r2SCAN meta-GGA predicts that a bismuth dopant on a platinum site in ZrPtSe$_2$Te$_2$ (space group P$\bar{3}$m1, trigonal) (1/4 substitution) has an average DOS within approximately ±0.4 eV of the Fermi level of 0.315 states/eV per atom.
HSE06 hybrid DFT gives Ag$_4$Cu$_3$(001) surface (space group C2/m, monoclinic) (slab thickness = 7.5 Å) (remark: doubtful) an average DOS within approximately ±0.2 eV of the Fermi level of 0.215 states/eV per atom.
DFT-LDA predicts that the (110) surface of beta-RbCrCl3 (space group C2/m) (12.0 Å film) (remark: not the ground state) has a maximum local spin moment of 3.683 μ_B.
r2SCAN meta-GGA gives neutral antisite copper on the palladium sublattice (site 1 of 2) in Pd$_6$CuGa (space group P4/mmm, tetragonal) (cell size N$_{atoms}$ = 32) an average outward movement of the atoms coordinating the defect site of -0.032 Å and a largest atomic shift in the host crystal of 0.058 Å.
r2SCAN+rVV10 gives Y$_3$GaSe$_2$(010) surface (space group Immm, orthorhombic) (slab thickness = 8.6 Å) (remark: doubtful: it includes the strain energy of another functional's geometry) an E$_{surf}$ of 0.9 J/m².
HSE06 hybrid DFT gives Sb substituting for Pb (site 1 of 4) in Pb7Se2Te5 (space group P-1) (1 in 14) (remark: doubtful: it includes the strain energy of another functional's geometry) a ΔE$_{sub}$ of 1.6 eV.
rev-vdW-DF2 predicts that an arsenic dopant on a germanium site (4-fold site) in La$_2$Rh$_4$ZnGe$_3$ (space group C222, orthorhombic) (1/9 substitution) (remark: doubtful: it includes the strain energy of another functional's geometry) has a ΔE$_{sub}$ of -0.4 eV.
TM predicts that HfZr$_2$NbN$_4$(11$\bar{2}$0) surface (space group R$\bar{3}$m, rhombohedral) (slab thickness = 8.0 Å) (remark: doubtful: it includes the strain energy of another functional's geometry) has an E$_{surf}$ of 3.0 J/m².
r2SCAN meta-GGA predicts that a palladium dopant on a gold site in AuAg$_2$Sn (space group I$\bar{4}$m2, tetragonal) (1/8 substitution) has a ΔE$_{sub}$ of -0.7 eV.
HSE06 hybrid DFT gives a bismuth dopant on a zirconium site in ZrGeO$_4$ (space group I4$_1$/a, tetragonal) (with 12.5% bismuth) (remark: doubtful: a missing or small moment may come from starting with too little spin, or none) a computed maximum gap around the Fermi energy of 3.842 eV and a computed energy of the lowest unoccupied state relative to the highest occupied state of 0.000 eV.
DFT (PBEsol) gives Ag2S (space group P212121) a heat of formation of 0.0 eV per atom. In the lab, Ag2S (α, orthorhombic, P21/c) shows a formation enthalpy of -32.6 kJ/mol (298 K).
DFT (PBEsol) gives Pb8Sn2S8TeSe (space group Amm2) a volume per atom of 26 Å^3/atom.
HSE06 hybrid DFT gives neutral antisite platinum on the magnesium sublattice in Mg$_2$Pt$_3$Si (space group R$\bar{3}$m, rhombohedral) (cell size N$_{atoms}$ = 24) an average DOS within approximately ±0.4 eV of the Fermi level of 0.216 states/eV per atom.
DFT (PBEsol) predicts that La2NiSb (space group Pnma) has an average DOS within approximately ±0.4 eV of the Fermi level of 0.831 states/eV per atom, a G$_{VRH}$ of 27.28 GPa, a Young's modulus E in the Hill approximation of 71.19 GPa, a VRH Poisson's ratio of 0.305, an isotropic aggregate V$_P$ of 3.681 km/s and a speed of sound (shear waves, polycrystal) of 1.950 km/s.
HISS gives ScFe$_4$P$_2$(001) surface (space group P4$_2$/mnm, tetragonal) (slab thickness = 8.8 Å) (remark: doubtful) a work function of 4.2 eV.
HSE06 hybrid DFT gives the (100) surface of CdZn4Se4Te (space group I-4m2) (6.2 Å film) an EA of 3.5 eV.